SbAs7O20 (space group P1) was studied in r2SCAN+rVV10, where its bulk modulus equals 92 GPa. CdBe₃Se₄ (space group Pna2₁) was studied in HSE06, where its calculated band gap equals 3.7 eV. (H₃O)₆Sn₂SbCl₁₈·24H₂O (space group P1̄) (spin polarization neglected) was studied in r2SCAN+rVV10, where its density equals 1.99 g/cm³, its cohesive energy equals 3.41 eV/atom and its states at Fermi level equals 0.095 per eV per atom. TlAg₂Zn₂(AsO₄)₃ (space group I4₁/acd) was studied in HSE06, where its calculated least direct gap equals 1.30 eV and its calculated band gap with spin-orbit coupling equals 1.23 eV.